First-principles data

formula, system, functional, remark, result
amorphous Ga-Zn oxide (Ga:Zn = 1:2), "O atom (bonded to 1 Ga and 2 Zn; to 1 Ga and 3 Zn without the defect; 2.89 Å from the defect) at an O vacancy holding one H (charge +1; as H on metal; the missing O was bonded to 3 Ga; nearest metals Ga at 1.8 Å, Ga at 1.9 Å, Ga at 2.5 Å, Zn at 3.4 Å and Zn at 3.6 Å)", HSE06 on r²SCAN geometries, such values missed their lab check; a learned potential made the glass; includes a lasting rearrangement of the glass, ¹⁷O quadrupolar coupling constant C_Q 5.97 MHz
amorphous InGaZnO_x (In/Ga/Zn molar ratio 3/1/1), "O atom (bonded to 3 In and 1 Ga; 2.73 Å from the defect) (the higher in coupling of 2 such) at an O vacancy (charge +2; the missing O was bonded to 4 In; nearest metals In at 2.2 Å, In at 2.6 Å, In at 2.7 Å, In at 3.1 Å and In at 3.6 Å)", HSE06 on r²SCAN geometries, such values missed their lab check; a learned potential made the glass, ¹⁷O quadrupolar coupling constant C_Q -2.88 MHz
amorphous In-Ga-Zn oxide (In:Ga:Zn = 4:2:3), "O atom (bonded to 2 In, 1 Ga and 1 Zn; 3.16 Å from the defect) at an O vacancy (charge +2; the missing O was bonded to 2 In, 1 Ga and 1 Zn; nearest metals In at 2.1 Å, Zn at 2.3 Å, Ga at 2.5 Å, In at 2.7 Å and In at 3.4 Å)", r2SCAN, such values missed their lab check; a learned potential made the glass, ¹⁷O quadrupolar coupling constant C_Q 3.60 MHz; electric field gradient asymmetry parameter 0.57
amorphous InGaZnO_x (In/Ga/Zn molar ratio 2/1/3), "O atom (bonded to 2 In and 1 Zn; 2.81 Å from the defect) at an O vacancy (charge 0; the missing O was bonded to 3 In and 1 Zn; nearest metals In at 1.7 Å, Zn at 1.9 Å, In at 2.5 Å, In at 2.6 Å and In at 3.2 Å)", r2SCAN, such values missed their lab check; a learned potential made the glass; includes a lasting rearrangement of the glass, ¹⁷O quadrupolar coupling constant C_Q 5.57 MHz; electric field gradient asymmetry parameter 0.51
amorphous InGaZnO_x (In/Ga/Zn molar ratio 2/1/1), "O atom (bonded to 2 In, 1 Ga and 1 Zn; 3.39 Å from the defect) at an O vacancy with one H 2.3 Å away (charge -1; as H on metal; the missing O was bonded to 1 In and 2 Ga; the metals nearest to the vacant site are Ga at 1.7 Å, In at 1.7 Å, Ga at 2.2 Å, Zn at 3.2 Å and In at 3.2 Å)", HSE06 on r²SCAN geometries, "such values missed their lab check; a learned potential made the glass; it may ionize in a larger cell; metals trap two of the electrons, and in HSE06 such forms are almost never as stable as charge +1", ¹⁷O quadrupolar coupling constant C_Q -1.94 MHz
amorphous Ga-Zn mixed oxide with a molar Ga-to-Zn ratio of 5:1, "O atom (bonded to 3 Ga; 3.92 Å from the defect) at an O vacancy (charge +2; the missing O was bonded to 4 Ga; nearest metals Ga at 2.0 Å, Ga at 2.1 Å, Ga at 2.3 Å, Ga at 2.4 Å and Ga at 3.6 Å)", HSE06 on r²SCAN geometries, such values missed their lab check; a learned potential made the glass, ¹⁷O quadrupolar coupling constant C_Q 5.53 MHz
amorphous In-Ga-Zn oxide (In:Ga:Zn = 1:4:1), "O atom (bonded to 2 Ga and 1 Zn at 1.81 to 1.94 Å) (the lower in coupling of 2 such), defect-free, quenched sample 4", LAK on r²SCAN geometries, such values missed their lab check; a learned potential made the glass, ¹⁷O quadrupolar coupling constant C_Q 4.42 MHz
amorphous Ga-Zn oxide (Ga:Zn = 2:1), "O atom (bonded to 2 Ga and 1 Zn; 3.92 Å from the defect) at an O vacancy holding two H (charge 0; as two H on metals; the missing O was bonded to 3 Ga; nearest metals Ga at 1.8 Å, Ga at 2.1 Å, Ga at 2.2 Å, Zn at 3.4 Å and Ga at 3.5 Å)", r2SCAN, such values missed their lab check; a learned potential made the glass, ¹⁷O quadrupolar coupling constant C_Q 4.31 MHz; electric field gradient asymmetry parameter 0.69
amorphous In-Zn oxide (In:Zn = 1:2), "O atom (bonded to 1 In and 3 Zn; to 2 In and 2 Zn without the defect; 2.00 Å from the defect) at an O vacancy (charge +2; the missing O was bonded to 5 Zn; nearest metals Zn at 2.0 Å, Zn at 2.1 Å, Zn at 2.1 Å, Zn at 2.5 Å and Zn at 2.5 Å)", HSE06 on r²SCAN geometries, "such values missed their lab check; a learned potential made the glass; includes a lasting rearrangement of the glass; the sign means little, as η is near 1", ¹⁷O quadrupolar coupling constant C_Q -2.38 MHz
amorphous In-Zn mixed oxide with a molar In-to-Zn ratio of 2:1, "O atom (bonded to 3 In and 1 Zn; 3.68 Å from the defect) at interstitial H (charge -1; as a hydroxyl; nearest metals Zn at 2.5 Å, Zn at 2.6 Å, Zn at 2.6 Å, In at 2.7 Å and In at 2.8 Å)", LAK on r²SCAN geometries, "such values missed their lab check; a learned potential made the glass; it may ionize in a larger cell; metals trap two of the electrons, and in HSE06 such forms are almost never as stable as charge +1", ¹⁷O quadrupolar coupling constant C_Q -1.87 MHz
amorphous InGaZnO_x (In/Ga/Zn molar ratio 5/1/6), "O atom (bonded to 1 In, 1 Ga and 2 Zn; 2.70 Å from the defect) at an O vacancy holding one H (charge +1; as H on metal; the missing O was bonded to 2 In and 2 Zn; nearest metals In at 1.8 Å, In at 2.1 Å, Zn at 2.4 Å, Zn at 2.7 Å and Zn at 2.9 Å)", HSE06 on r²SCAN geometries, such values missed their lab check; a learned potential made the glass; includes a lasting rearrangement of the glass, ¹⁷O quadrupolar coupling constant C_Q -2.65 MHz
amorphous In-Zn mixed oxide with a molar In-to-Zn ratio of 1:3, "O atom (bonded to 1 In and 3 Zn; 3.08 Å from the defect) at an O vacancy (charge +2; the missing O was bonded to 1 In and 3 Zn; nearest metals Zn at 2.4 Å, In at 2.4 Å, Zn at 2.5 Å, Zn at 2.7 Å and Zn at 2.9 Å)", LAK on r²SCAN geometries, such values missed their lab check; a learned potential made the glass, ¹⁷O quadrupolar coupling constant C_Q 2.13 MHz